At the CCSD(T)//ωB97X-D3(BJ) level, the gas-phase electron-impact dissociative ionization e + TiClBr3 → TiBr3⁺ + Cl + 2e (remark: not checked against measurements; some of this molecule's thresholds have a large triples correction) shows a thermochemical threshold energy at 0 K of 12.51 eV.

At the ωB97M-V//ωB97X-D3(BJ) level, dissociative ionization of gaseous PbBr by electron impact to give Pb + Br⁺ + 2 e⁻ (remark: not checked against measurements; an atom's spin-orbit lowering may be too small) shows a thermochemical threshold energy at 0 K of 14.47 eV.